Computed values

Within HISS, O-site Cl in m-zirconium(IV) oxide (3-fold Zr-coordinated O site, mean distance 2.09 Å, total magnetic moment 1 μB for q = 0 and 0 μB for q = -1) (remark: a lower electronic state was found; such values missed their lab check) is found to have a vertical photoionization energy for electron emission from charge state -1 of 0.88 eV.
Fe on Ti's site in anatase TiO2 [I41/amd] (net spin 4 μB at charge 0 and 5 μB at charge -1) was studied in HSE06 (remark: the host also self-traps holes; such energies were too low in their lab check), where its vertical valence-band-to-defect transition energy, initial charge 0 equals 2.33 eV.